Calculated properties

[r2SCAN] V2Pd6Cu in Fmmm: ħω_p = 2.48 eV, Fermi velocity v_F (rms) = 2.34 ×10⁵ m/s, ρλ = 21.0 ×10⁻¹⁶ Ω m², minimum plasma frequency = 2.44 eV, maximum Drude plasma frequency = 2.56 eV, ρλ product along the best axis = 19.1 ×10⁻¹⁶ Ω m²
[r2SCAN+rVV10] SnHgPo in P4/nmm: ħω_p = 1.87 eV, Fermi velocity v_F (rms) = 6.50 ×10⁵ m/s, ρλ = 97.2 ×10⁻¹⁶ Ω m², minimum plasma frequency = 1.80 eV, maximum Drude plasma frequency = 2.01 eV, ρλ product along the best axis = 89.9 ×10⁻¹⁶ Ω m²
[r2SCAN] Ir2Y3Si3 in Cmcm: ħω_p = 2.18 eV, Fermi velocity v_F (rms) = 2.74 ×10⁵ m/s, ρλ = 29.7 ×10⁻¹⁶ Ω m², minimum plasma frequency = 1.74 eV, maximum Drude plasma frequency = 2.71 eV, ρλ product along the best axis = 20.0 ×10⁻¹⁶ Ω m²
[r2SCAN] D022 HfAl3 in I4/mmm: ħω_p = 5.03 eV, Fermi velocity v_F (rms) = 7.56 ×10⁵ m/s, ρλ = 15.2 ×10⁻¹⁶ Ω m², minimum plasma frequency = 4.76 eV, maximum Drude plasma frequency = 5.17 eV, ρλ product along the best axis = 14.8 ×10⁻¹⁶ Ω m²
[r2SCAN] NbCaGe in P4/nmm: ħω_p = 3.49 eV, Fermi velocity v_F (rms) = 4.42 ×10⁵ m/s, ρλ = 21.3 ×10⁻¹⁶ Ω m², minimum plasma frequency = 1.04 eV, maximum Drude plasma frequency = 4.21 eV, ρλ product along the best axis = 15.4 ×10⁻¹⁶ Ω m²
[r2SCAN] YPtCuSi2 in P4/nmm: ħω_p = 5.44 eV, Fermi velocity v_F (rms) = 8.09 ×10⁵ m/s, ρλ = 13.9 ×10⁻¹⁶ Ω m², minimum plasma frequency = 4.36 eV, maximum Drude plasma frequency = 5.90 eV, ρλ product along the best axis = 11.8 ×10⁻¹⁶ Ω m²
[r2SCAN] Ca4AuBi in P21/m: ħω_p = 1.76 eV, Fermi velocity v_F (rms) = 3.27 ×10⁵ m/s, ρλ = 55.2 ×10⁻¹⁶ Ω m², minimum plasma frequency = 1.42 eV, maximum Drude plasma frequency = 2.13 eV, ρλ product along the best axis = 41.0 ×10⁻¹⁶ Ω m²
[r2SCAN] YAgAu in Cmcm: ħω_p = 4.33 eV, Fermi velocity v_F (rms) = 6.45 ×10⁵ m/s, ρλ = 18.2 ×10⁻¹⁶ Ω m², minimum plasma frequency = 4.21 eV, maximum Drude plasma frequency = 4.48 eV, ρλ product along the best axis = 16.8 ×10⁻¹⁶ Ω m²
[r2SCAN] Al2Pd2La in I4/mmm: ħω_p = 5.64 eV, Fermi velocity v_F (rms) = 5.89 ×10⁵ m/s, ρλ = 9.54 ×10⁻¹⁶ Ω m², minimum plasma frequency = 3.53 eV, maximum Drude plasma frequency = 6.44 eV, ρλ product along the best axis = 7.27 ×10⁻¹⁶ Ω m²
[r2SCAN] AlY2La in P4/mmm: ħω_p = 3.23 eV, Fermi velocity v_F (rms) = 4.34 ×10⁵ m/s, ρλ = 22.1 ×10⁻¹⁶ Ω m², minimum plasma frequency = 1.97 eV, maximum Drude plasma frequency = 3.70 eV, ρλ product along the best axis = 17.3 ×10⁻¹⁶ Ω m²
[r2SCAN] InRh3Sc2 in P-3m1: ħω_p = 2.13 eV, Fermi velocity v_F (rms) = 3.95 ×10⁵ m/s, ρλ = 45.8 ×10⁻¹⁶ Ω m², minimum plasma frequency = 2.06 eV, maximum Drude plasma frequency = 2.17 eV, ρλ product along the best axis = 43.9 ×10⁻¹⁶ Ω m²
[r2SCAN] RhNi2Mo in I-4m2: ħω_p = 4.84 eV, Fermi velocity v_F (rms) = 3.79 ×10⁵ m/s, ρλ = 8.46 ×10⁻¹⁶ Ω m², minimum plasma frequency = 4.23 eV, maximum Drude plasma frequency = 5.12 eV, ρλ product along the best axis = 7.70 ×10⁻¹⁶ Ω m²
[r2SCAN] CuYLaSi3 in Fmmm: ħω_p = 2.91 eV, Fermi velocity v_F (rms) = 4.75 ×10⁵ m/s, ρλ = 29.9 ×10⁻¹⁶ Ω m², minimum plasma frequency = 2.68 eV, maximum Drude plasma frequency = 3.19 eV, ρλ product along the best axis = 25.8 ×10⁻¹⁶ Ω m²
[r2SCAN] Ta3MnGa2C2 in P3m1: ħω_p = 3.76 eV, Fermi velocity v_F (rms) = 4.65 ×10⁵ m/s, ρλ = 18.1 ×10⁻¹⁶ Ω m², minimum plasma frequency = 2.39 eV, maximum Drude plasma frequency = 4.29 eV, ρλ product along the best axis = 14.6 ×10⁻¹⁶ Ω m²
[r2SCAN] In3CuLa3 in C2/m: ħω_p = 1.82 eV, Fermi velocity v_F (rms) = 2.33 ×10⁵ m/s, ρλ = 38.4 ×10⁻¹⁶ Ω m², minimum plasma frequency = 1.42 eV, maximum Drude plasma frequency = 2.22 eV, ρλ product along the best axis = 27.2 ×10⁻¹⁶ Ω m²
[r2SCAN] GaNi6Fe2 in C2/m: ħω_p = 5.48 eV, Fermi velocity v_F (rms) = 4.15 ×10⁵ m/s, ρλ = 10.5 ×10⁻¹⁶ Ω m², minimum plasma frequency = 5.26 eV, maximum Drude plasma frequency = 5.62 eV, ρλ product along the best axis = 8.94 ×10⁻¹⁶ Ω m²
[r2SCAN] Sc4GeCSb in Cmcm: ħω_p = 2.15 eV, Fermi velocity v_F (rms) = 2.25 ×10⁵ m/s, ρλ = 26.1 ×10⁻¹⁶ Ω m², minimum plasma frequency = 2.00 eV, maximum Drude plasma frequency = 2.24 eV, ρλ product along the best axis = 24.3 ×10⁻¹⁶ Ω m²
[r2SCAN] Sn2Al2KRb in P4mm: ħω_p = 2.69 eV, Fermi velocity v_F (rms) = 6.91 ×10⁵ m/s, ρλ = 51.9 ×10⁻¹⁶ Ω m², minimum plasma frequency = 0.25 eV, maximum Drude plasma frequency = 3.29 eV, ρλ product along the best axis = 34.7 ×10⁻¹⁶ Ω m²
[r2SCAN] PtNiFe in C2: ħω_p = 5.16 eV, Fermi velocity v_F (rms) = 4.56 ×10⁵ m/s, ρλ = 11.1 ×10⁻¹⁶ Ω m², minimum plasma frequency = 4.99 eV, maximum Drude plasma frequency = 5.26 eV, ρλ product along the best axis = 10.0 ×10⁻¹⁶ Ω m²
[r2SCAN] Sc4RhZn2In in R-3m: ħω_p = 3.49 eV, Fermi velocity v_F (rms) = 3.89 ×10⁵ m/s, ρλ = 17.2 ×10⁻¹⁶ Ω m², minimum plasma frequency = 3.23 eV, maximum Drude plasma frequency = 3.61 eV, ρλ product along the best axis = 16.2 ×10⁻¹⁶ Ω m²
[r2SCAN] Al7Ag2Sc3 in R-3m: ħω_p = 3.52 eV, Fermi velocity v_F (rms) = 4.67 ×10⁵ m/s, ρλ = 19.8 ×10⁻¹⁶ Ω m², minimum plasma frequency = 3.32 eV, maximum Drude plasma frequency = 3.62 eV, ρλ product along the best axis = 18.6 ×10⁻¹⁶ Ω m²
[r2SCAN] In2IrLa3 in Cmmm: ħω_p = 3.47 eV, Fermi velocity v_F (rms) = 3.87 ×10⁵ m/s, ρλ = 17.3 ×10⁻¹⁶ Ω m², minimum plasma frequency = 2.46 eV, maximum Drude plasma frequency = 4.64 eV, ρλ product along the best axis = 10.6 ×10⁻¹⁶ Ω m²
[r2SCAN] Al2GaZn5 in Pbam: ħω_p = 10.66 eV, Fermi velocity v_F (rms) = 15.3 ×10⁵ m/s, ρλ = 6.86 ×10⁻¹⁶ Ω m², minimum plasma frequency = 10.11 eV, maximum Drude plasma frequency = 11.26 eV, ρλ product along the best axis = 6.14 ×10⁻¹⁶ Ω m²
[r2SCAN] ZnPdScY in F-43m: ħω_p = 4.69 eV, Fermi velocity v_F (rms) = 5.48 ×10⁵ m/s, ρλ = 12.7 ×10⁻¹⁶ Ω m²
[r2SCAN] CuIr2Y3 in Pnma: ħω_p = 2.28 eV, Fermi velocity v_F (rms) = 2.93 ×10⁵ m/s, ρλ = 30.1 ×10⁻¹⁶ Ω m², minimum plasma frequency = 1.61 eV, maximum Drude plasma frequency = 2.82 eV, ρλ product along the best axis = 19.1 ×10⁻¹⁶ Ω m²
[r2SCAN] Al3Ir2Ca2 in C2/m: ħω_p = 3.52 eV, Fermi velocity v_F (rms) = 4.39 ×10⁵ m/s, ρλ = 19.0 ×10⁻¹⁶ Ω m², minimum plasma frequency = 2.36 eV, maximum Drude plasma frequency = 4.52 eV, ρλ product along the best axis = 12.9 ×10⁻¹⁶ Ω m²
[r2SCAN] Ga3CuY2 in Fmmm: ħω_p = 4.14 eV, Fermi velocity v_F (rms) = 5.32 ×10⁵ m/s, ρλ = 16.3 ×10⁻¹⁶ Ω m², minimum plasma frequency = 3.87 eV, maximum Drude plasma frequency = 4.56 eV, ρλ product along the best axis = 12.7 ×10⁻¹⁶ Ω m²
[r2SCAN] RuLa3Ca in Pmmm: ħω_p = 2.76 eV, Fermi velocity v_F (rms) = 3.08 ×10⁵ m/s, ρλ = 22.1 ×10⁻¹⁶ Ω m², minimum plasma frequency = 2.52 eV, maximum Drude plasma frequency = 3.11 eV, ρλ product along the best axis = 18.2 ×10⁻¹⁶ Ω m²
[r2SCAN] Pt4AgB in C2/c: ħω_p = 4.44 eV, Fermi velocity v_F (rms) = 5.55 ×10⁵ m/s, ρλ = 14.6 ×10⁻¹⁶ Ω m², minimum plasma frequency = 3.96 eV, maximum Drude plasma frequency = 4.78 eV, ρλ product along the best axis = 13.1 ×10⁻¹⁶ Ω m²
[r2SCAN] Ta3B2 in P4/mbm: ħω_p = 4.74 eV, Fermi velocity v_F (rms) = 6.65 ×10⁵ m/s, ρλ = 15.3 ×10⁻¹⁶ Ω m², minimum plasma frequency = 4.32 eV, maximum Drude plasma frequency = 5.49 eV, ρλ product along the best axis = 11.8 ×10⁻¹⁶ Ω m²
[r2SCAN+rVV10] TaCrTe4 in C2/m: ħω_p = 1.55 eV, Fermi velocity v_F (rms) = 4.74 ×10⁵ m/s, ρλ = 105 ×10⁻¹⁶ Ω m², minimum plasma frequency = 0.23 eV, maximum Drude plasma frequency = 2.25 eV, ρλ product along the best axis = 52.8 ×10⁻¹⁶ Ω m²
[r2SCAN] Pt4YCaSi4 in P4mm: ħω_p = 4.72 eV, Fermi velocity v_F (rms) = 5.90 ×10⁵ m/s, ρλ = 13.5 ×10⁻¹⁶ Ω m², minimum plasma frequency = 2.30 eV, maximum Drude plasma frequency = 5.55 eV, ρλ product along the best axis = 9.75 ×10⁻¹⁶ Ω m²